Fe7Al12 (P-1) | DFT-PBEsol | density 4.77 g/cm³ | energy above competing phases 45 meV/atom | states at Fermi level 0.61 per eV per atom
trigonal RbAl2Ge2 (P-3m1, no. 164) | DFT-r2SCAN | shear modulus 13 GPa | Young's modulus 35 GPa